Simulation summary

At the r2SCAN+rVV10 level, Ba3P4 in Fdd2 shows a rms displacement along one axis at 0 K (Ba) of 0.041 Å and a rms displacement along one axis at 0 K (P) of 0.055 Å.
According to r2SCAN, Ca3Ni7B2 in R-3m has a rms displacement along one axis at 0 K (Ca) of 0.050 Å, a rms displacement along one axis at 0 K (Ni) of 0.041 Å and a rms displacement along one axis at 0 K (B) of 0.059 Å.
At the r2SCAN+U level, Ca3Cr2O7 in Cmc21 shows a rms displacement along one axis at 0 K (Ca) of 0.049 Å, a rms displacement along one axis at 0 K (Cr) of 0.036 Å and a rms displacement along one axis at 0 K (O) of 0.057 Å.
According to r2SCAN, monoclinic Hg2P3Cl in C2/c, monoclinic has a rms displacement along one axis at 0 K (Hg) of 0.041 Å, a rms displacement along one axis at 0 K (P) of 0.048 Å and a rms displacement along one axis at 0 K (Cl) of 0.067 Å.
At the r2SCAN+rVV10 level, monoclinic K2ThSeS2 in C2/m, monoclinic shows a rms displacement along one axis at 0 K (K) of 0.065 Å, a rms displacement along one axis at 0 K (Th) of 0.032 Å, a rms displacement along one axis at 0 K (Se) of 0.045 Å and a rms displacement along one axis at 0 K (S) of 0.055 Å.
At the r2SCAN+rVV10 level, orthorhombic SrCuScTe2Se in Cmcm, orthorhombic shows a rms displacement along one axis at 0 K (Sr) of 0.046 Å, a rms displacement along one axis at 0 K (Cu) of 0.053 Å, a rms displacement along one axis at 0 K (Sc) of 0.050 Å, a rms displacement along one axis at 0 K (Te) of 0.038 Å and a rms displacement along one axis at 0 K (Se) of 0.042 Å.
According to r2SCAN+rVV10, stannite Cu2HgSnTe4 has a rms displacement along one axis at 0 K (Cu) of 0.053 Å, a rms displacement along one axis at 0 K (Hg) of 0.044 Å, a rms displacement along one axis at 0 K (Sn) of 0.040 Å and a rms displacement along one axis at 0 K (Te) of 0.040 Å.
According to r2SCAN+rVV10, monoclinic V2Se9 in C2/c, monoclinic has a rms displacement along one axis at 0 K (V) of 0.042 Å and a rms displacement along one axis at 0 K (Se) of 0.047 Å.
At the r2SCAN level, monoclinic Y3BiO3 in C2/m, monoclinic shows a rms displacement along one axis at 0 K (Y) of 0.038 Å, a rms displacement along one axis at 0 K (Bi) of 0.033 Å and a rms displacement along one axis at 0 K (O) of 0.059 Å.
According to r2SCAN+rVV10, monoclinic K3Ba2US6 in C2/m, monoclinic has a rms displacement along one axis at 0 K (K) of 0.066 Å, a rms displacement along one axis at 0 K (Ba) of 0.040 Å, a rms displacement along one axis at 0 K (U) of 0.031 Å and a rms displacement along one axis at 0 K (S) of 0.056 Å.
According to r2SCAN, orthorhombic LS2 (Li2Si2O5) in Pbcn, orthorhombic has a rms displacement along one axis at 0 K (Li) of 0.081 Å, a rms displacement along one axis at 0 K (Si) of 0.042 Å and a rms displacement along one axis at 0 K (O) of 0.058 Å.
At the r2SCAN+U level, triclinic Fe3F8·2H2O in P-1, triclinic shows a rms displacement along one axis at 0 K (Fe) of 0.042 Å, a rms displacement along one axis at 0 K (O) of 0.077 Å, a rms displacement along one axis at 0 K (H) of 0.149 Å and a rms displacement along one axis at 0 K (F) of 0.067 Å.
At the r2SCAN+rVV10 level, monoclinic MgGa2I8 in C2/m, monoclinic shows a rms displacement along one axis at 0 K (Mg) of 0.069 Å, a rms displacement along one axis at 0 K (Ga) of 0.050 Å and a rms displacement along one axis at 0 K (I) of 0.050 Å.
At the r2SCAN level, orthorhombic monolithium phosphate (LiH2PO4) in Pna2_1, orthorhombic shows a rms displacement along one axis at 0 K (Li) of 0.082 Å, a rms displacement along one axis at 0 K (H) of 0.128 Å, a rms displacement along one axis at 0 K (P) of 0.047 Å and a rms displacement along one axis at 0 K (O) of 0.066 Å.
According to r2SCAN, Sr3CdIrO6 in R-3c has a rms displacement along one axis at 0 K (Sr) of 0.039 Å, a rms displacement along one axis at 0 K (Cd) of 0.037 Å, a rms displacement along one axis at 0 K (Ir) of 0.026 Å and a rms displacement along one axis at 0 K (O) of 0.058 Å.
According to r2SCAN, alpha-Sn in Fd-3m has a rms displacement along one axis at 0 K (Sn) of 0.041 Å.